{"formula": "trithiazyl trifluoride", "sg": "R-3, No. 148", "xc": "r²SCAN+rVV10", "hole mass (in the ab plane) [m_e]": 6.0, "hole mass (along c) [m_e]": 10}
{"formula": "SbTeCl", "sg": "P63mc", "xc": "r²SCAN+rVV10", "hole mass (in the ab plane) [m_e]": 1.2, "hole mass (along c) [m_e]": 0.40}